Formula	Case	Functional	Remark	a_iso(¹¹⁵In) [MHz]	Weakest principal hyperfine coupling to the indium-115 nucleus [MHz]	Principal hyperfine parameter A_ii of ¹¹⁵In (second largest in magnitude) [MHz]	¹¹⁵In hyperfine interaction along the principal axis of strongest coupling [MHz]
amorphous InGaZnO4 of low density (4.75 g/cm³)	In atom (neighbours O at 2.06, 2.10 and 2.26 Å; nearest metal Zn at 2.76 Å; 2.35 Å from the defect) with the most spin in its sphere at an O vacancy holding one H (charge 0; as H on metal; the missing O was bonded to 2 In and 1 Zn; nearest metals Zn at 1.7 Å, In at 2.3 Å, In at 2.4 Å, Ga at 3.2 Å and Ga at 3.7 Å)	HSE06 on r2SCAN geometries	not checked against measurements; a learned potential made the glass; this method's Ga and In couplings were 30 to 70% too small in two measured radicals; the isotropic part lacks core polarization; this form is never the stable one in HSE06	5045	4958	4966	5212
amorphous multicomponent oxide with In, Ga and Zn cations in a mole ratio of 3:1:2	In atom (neighbours O at 2.08, 2.10, 2.13, 2.21, 2.35 and 2.56 Å; nearest metal Zn at 3.08 Å; 3.9 Å from the defect) at interstitial H (charge 0; as H on metal; nearest metals Zn at 1.7 Å, Zn at 1.9 Å, Zn at 2.7 Å, In at 3.0 Å and Zn at 3.1 Å)	HSE06 on r2SCAN geometries	a learned potential made the glass; the structure isn't a minimum in HSE06; this method's Ga and In couplings were 30 to 70% too small in two measured radicals; the isotropic part lacks core polarization; this form is never the stable one in HSE06	55.5	50.1	50.5	66.0
amorphous multicomponent oxide with In, Ga and Zn cations in a mole ratio of 1:3:2	In atom (neighbours O at 2.05, 2.12, 2.13, 2.17 and 2.29 Å; nearest metal Ga at 3.06 Å; 5.7 Å from the defect) at an O vacancy (charge +1; the missing O was bonded to 2 Ga and 2 Zn; nearest metals Zn at 1.4 Å, Ga at 1.8 Å, Zn at 2.3 Å, Ga at 2.3 Å and Ga at 3.4 Å)	LAK on r2SCAN geometries	not checked against measurements; a learned potential made the glass; the isotropic part lacks core polarization; this form is never the stable one in HSE06	29.0	28.8	29.0	29.4
amorphous multicomponent oxide with In, Ga and Zn cations in a mole ratio of 1:4:1	In atom (neighbours O at 2.07, 2.11, 2.16, 2.25 and 2.37 Å; nearest metal Zn at 3.15 Å; 6.42 Å from the defect) at an O vacancy holding one H (charge 0; as H on metal; the missing O was bonded to 3 Ga; nearest metals Ga at 1.8 Å, Ga at 2.0 Å, Ga at 2.3 Å, In at 2.9 Å and Zn at 3.1 Å)	r²SCAN	not checked against measurements; a learned potential made the glass; the structure isn't a minimum in HSE06; this method's Ga and In couplings were 30 to 70% too small in two measured radicals; the isotropic part lacks core polarization; this form is never the stable one in HSE06	51.6	50.3	50.3	54.3
amorphous multicomponent oxide with In, Ga and Zn cations in a mole ratio of 1:1:2	In atom (neighbours O at 2.14, 2.14, 2.14, 2.16, 2.21 and 2.28 Å; nearest metal Zn at 3.03 Å; 5.08 Å from the defect) at an O vacancy (charge +1; the missing O was bonded to 1 In and 2 Ga; nearest metals Ga at 1.8 Å, In at 2.3 Å, Ga at 3.0 Å, Zn at 3.1 Å and Ga at 3.4 Å)	HSE06 on r2SCAN geometries	not checked against measurements; a learned potential made the glass; it may ionize in a larger cell; this method's Ga and In couplings were 30 to 70% too small in two measured radicals; the isotropic part lacks core polarization; this form is never the stable one in HSE06	103	102	102	107
amorphous multicomponent oxide with In, Ga and Zn cations in a mole ratio of 10:1:1	In atom (neighbours O at 2.04, 2.17, 2.26, 2.28 and 2.29 Å; nearest metal In at 2.99 Å; 2.83 Å from the defect) at an O vacancy holding one H (charge 0; as H on metal; the missing O was bonded to 4 In; nearest metals In at 1.9 Å, In at 2.3 Å, Zn at 2.6 Å, In at 2.8 Å and In at 2.9 Å)	HSE06 on r2SCAN geometries	not checked against measurements; a learned potential made the glass; it may ionize in a larger cell; this method's Ga and In couplings were 30 to 70% too small in two measured radicals; the isotropic part lacks core polarization; this form is never the stable one in HSE06	1470	1420	1423	1565
amorphous In-Ga-Zn oxide (In:Ga:Zn = 1:2:1)	In atom (neighbours O at 2.05, 2.09, 2.13, 2.19, 2.23 and 2.59 Å; nearest metal Ga at 2.79 Å; 4.06 Å from the defect) at interstitial H (charge 0; as H on metal; nearest metals Zn at 1.7 Å, Ga at 2.3 Å, Ga at 2.6 Å, Ga at 2.9 Å and Ga at 3.0 Å)	LAK on r2SCAN geometries	a learned potential made the glass; the isotropic part lacks core polarization; this form is never the stable one in HSE06	-23.6	-20.7	-24.7	-25.4
amorphous multicomponent oxide with In, Ga and Zn cations in a mole ratio of 3:1:1	In atom (neighbours O at 2.14, 2.14, 2.15, 2.18 and 2.22 Å; nearest metal Zn at 3.02 Å; 4.5 Å from the defect) at an O vacancy (charge +1; the missing O was bonded to 3 In and 1 Zn; nearest metals In at 2.1 Å, In at 2.3 Å, Zn at 2.6 Å, In at 2.7 Å and Zn at 2.9 Å)	HSE06 on r2SCAN geometries	not checked against measurements; a learned potential made the glass; it may ionize in a larger cell; this method's Ga and In couplings were 30 to 70% too small in two measured radicals; the isotropic part lacks core polarization; this form is never the stable one in HSE06	157	156	157	157
In-Zn-O in the amorphous phase (In:Zn at. ratio 1:1)	In atom (neighbours O at 2.08, 2.15, 2.16, 2.20, 2.23 and 2.28 Å; nearest metal In at 3.18 Å; 4.67 Å from the defect) at an O vacancy (charge +1; the missing O was bonded to 1 In and 3 Zn; nearest metals In at 1.8 Å, Zn at 1.9 Å, Zn at 2.2 Å, Zn at 2.6 Å and Zn at 3.3 Å)	LAK on r2SCAN geometries	not checked against measurements; a learned potential made the glass; it may ionize in a larger cell; the isotropic part lacks core polarization; this form is never the stable one in HSE06	77.4	72.8	73.7	85.7
In-Ga-O in the amorphous phase (In:Ga at. ratio 1:1)	In atom (neighbours O at 2.09, 2.18, 2.19, 2.21, 2.22 and 2.42 Å; nearest metal Ga at 3.15 Å; 4.11 Å from the defect) at an O vacancy holding one H (charge 0; as H on metal; the missing O was bonded to 2 In and 1 Ga; nearest metals Ga at 1.8 Å, In at 2.3 Å, In at 2.6 Å, In at 3.7 Å and In at 3.7 Å)	HSE06 on r2SCAN geometries	not checked against measurements; a learned potential made the glass; it may ionize in a larger cell; this method's Ga and In couplings were 30 to 70% too small in two measured radicals; the isotropic part lacks core polarization; this form is never the stable one in HSE06	127	124	125	131
In-Ga-O in the amorphous phase (In:Ga at. ratio 1:2)	In atom (neighbours O at 2.07, 2.14, 2.18, 2.20, 2.32 and 2.52 Å; nearest metal Ga at 3.00 Å; 4.19 Å from the defect) at an O vacancy (charge +1; the missing O was bonded to 1 In and 3 Ga; nearest metals In at 2.0 Å, Ga at 2.1 Å, Ga at 2.2 Å, Ga at 2.4 Å and Ga at 3.1 Å)	HSE06 on r2SCAN geometries	not checked against measurements; a learned potential made the glass; this method's Ga and In couplings were 30 to 70% too small in two measured radicals; the isotropic part lacks core polarization; this form is never the stable one in HSE06	94.0	91.0	92.0	99.0
amorphous In-Ga-Zn oxide (In:Ga:Zn = 2:1:3)	In atom (neighbours O at 2.09, 2.13, 2.20, 2.23, 2.25 and 2.38 Å; nearest metal Zn at 2.89 Å; 3.42 Å from the defect) at an O vacancy (charge +1; the missing O was bonded to 2 In and 2 Zn; nearest metals Zn at 2.0 Å, In at 2.1 Å, In at 2.4 Å, Zn at 2.8 Å and In at 3.4 Å)	HSE06 on r2SCAN geometries	not checked against measurements; a learned potential made the glass; it may ionize in a larger cell; this method's Ga and In couplings were 30 to 70% too small in two measured radicals; the isotropic part lacks core polarization; this form is never the stable one in HSE06	116	113	114	120
amorphous multicomponent oxide with In, Ga and Zn cations in a mole ratio of 5:1:6	In atom (neighbours O at 2.13, 2.15, 2.15, 2.22, 2.24 and 2.26 Å; nearest metal Zn at 2.97 Å; 4.42 Å from the defect) at interstitial H (charge 0; as H on metal; nearest metals Zn at 1.7 Å, In at 2.3 Å, In at 2.5 Å, In at 3.1 Å and Zn at 3.2 Å)	HSE06 on r2SCAN geometries	a learned potential made the glass; the structure isn't a minimum in HSE06; this method's Ga and In couplings were 30 to 70% too small in two measured radicals; the isotropic part lacks core polarization; this form is never the stable one in HSE06	-28.9	-26.2	-29.8	-30.6
amorphous multicomponent oxide with In, Ga and Zn cations in a mole ratio of 2:3:1	In atom (neighbours O at 2.08, 2.09, 2.11, 2.16 and 2.17 Å; nearest metal Ga at 3.10 Å; 4.34 Å from the defect) at an O vacancy (charge +1; the missing O was bonded to 2 In and 1 Ga; nearest metals Ga at 1.8 Å, In at 2.5 Å, In at 2.5 Å, Zn at 2.9 Å and Ga at 3.0 Å)	HSE06 on r2SCAN geometries	not checked against measurements; a learned potential made the glass; it may ionize in a larger cell; this method's Ga and In couplings were 30 to 70% too small in two measured radicals; the isotropic part lacks core polarization; this form is never the stable one in HSE06	118	116	117	122
amorphous multicomponent oxide with In, Ga and Zn cations in a mole ratio of 4:2:3	In atom (neighbours O at 2.14, 2.16, 2.17, 2.21, 2.24 and 2.33 Å; nearest metal Zn at 3.15 Å; 2.84 Å from the defect) at interstitial H (charge 0; as H on metal; nearest metals Zn at 1.8 Å, Ga at 2.6 Å, Zn at 2.8 Å, In at 2.8 Å and In at 3.1 Å)	LAK on r2SCAN geometries	a learned potential made the glass; the structure isn't a minimum in HSE06; the isotropic part lacks core polarization; this form is never the stable one in HSE06	-50.7	-49.3	-51.0	-52.0
In-Ga-O in the amorphous phase (In:Ga at. ratio 3:1)	In atom (neighbours O at 2.09, 2.10, 2.12, 2.23 and 2.36 Å; nearest metal In at 3.07 Å; 4.68 Å from the defect) at an O vacancy (charge +1; the missing O was bonded to 3 In and 1 Ga; nearest metals Ga at 1.8 Å, In at 2.3 Å, In at 2.4 Å, In at 3.2 Å and In at 3.7 Å)	HSE06 on r2SCAN geometries	not checked against measurements; a learned potential made the glass; it may ionize in a larger cell; this method's Ga and In couplings were 30 to 70% too small in two measured radicals; the isotropic part lacks core polarization; this form is never the stable one in HSE06	129	125	126	135
amorphous multicomponent oxide with In, Ga and Zn cations in a mole ratio of 2:1:1	In atom (neighbours O at 2.06, 2.13, 2.19, 2.26 and 2.34 Å; nearest metal In at 3.04 Å; 2.49 Å from the defect) at an O vacancy (charge +1; the missing O was bonded to 4 In; nearest metals In at 1.9 Å, In at 2.3 Å, In at 2.5 Å, In at 2.7 Å and In at 3.6 Å)	r²SCAN	not checked against measurements; a learned potential made the glass; this method's Ga and In couplings were 30 to 70% too small in two measured radicals; the isotropic part lacks core polarization; this form is never the stable one in HSE06	171	163	164	187
amorphous In-Zn oxide (In:Zn = 2:1)	In atom (neighbours O at 2.09, 2.10, 2.17, 2.22, 2.23 and 2.62 Å; nearest metal Zn at 2.97 Å; 5.44 Å from the defect) at an O vacancy (charge +1; the missing O was bonded to 2 In and 2 Zn; nearest metals In at 1.8 Å, Zn at 2.3 Å, Zn at 2.6 Å, In at 2.6 Å and Zn at 3.3 Å)	LAK on r2SCAN geometries	not checked against measurements; a learned potential made the glass; it may ionize in a larger cell; the isotropic part lacks core polarization; this form is never the stable one in HSE06	54.7	53.6	53.7	56.8
amorphous multicomponent oxide with In, Ga and Zn cations in a mole ratio of 3:2:1	In atom (neighbours O at 2.06, 2.10, 2.11, 2.14 and 2.24 Å; nearest metal Ga at 2.98 Å; 6.04 Å from the defect) at an O vacancy holding one H (charge 0; as H on metal; the missing O was bonded to 2 In, 1 Ga and 1 Zn; nearest metals Ga at 1.9 Å, In at 2.4 Å, Zn at 2.5 Å, In at 2.6 Å and In at 3.6 Å)	HSE06 on r2SCAN geometries	not checked against measurements; a learned potential made the glass; it may ionize in a larger cell; this method's Ga and In couplings were 30 to 70% too small in two measured radicals; the isotropic part lacks core polarization; this form is never the stable one in HSE06	41.9	41.1	41.1	43.5
In-Zn-O in the amorphous phase (In:Zn at. ratio 1:3)	In atom (neighbours O at 2.15, 2.20, 2.23, 2.31, 2.31 and 2.42 Å; nearest metal Zn at 2.99 Å; 2.22 Å from the defect) at an O vacancy (charge +1; the missing O was bonded to 1 In and 3 Zn; nearest metals Zn at 1.9 Å, Zn at 2.0 Å, Zn at 2.1 Å, In at 2.2 Å and Zn at 3.1 Å)	HSE06 on r2SCAN geometries	not checked against measurements; a learned potential made the glass; it may ionize in a larger cell; this method's Ga and In couplings were 30 to 70% too small in two measured radicals; the isotropic part lacks core polarization; this form is never the stable one in HSE06	363	345	345	400